Formula, System, Method, Shortest Ir–C bond distance to the departing ligand in the reactant [Å], Maximum Ir-C distance to the leaving ligand in the reactant [Å], Total Mayer-Wiberg bond order to the leaving ligand, q_Bader(leaving ligand) in the reactant [e], Electronic dissociation energy with fragments kept at their geometries in the reactant [kJ/mol]
gas-phase reaction Ir(allyl)(chd) → Ir(allyl) + chd, "chd: 1,3-cyclohexadiene", PBE0-D3(BJ), 2.102, 2.165, 1.89, -0.16, 521